compound  system  theory  remark  net spin on all the As atoms [electrons]  net spin on all the Ga atoms [electrons]  net spin on all the H atoms [electrons]  net spin on all the Sn atoms [electrons]
zincblende AsGa  $\mathrm{Sn_{Ga}}$–$\mathrm{H_{i}}$ center, spin-1/2 defect with charge +1 in a roughly C_3v configuration  r²SCAN on HSE06 geometries  this charge is never the stable one  0.41  0.14  0.14  0.31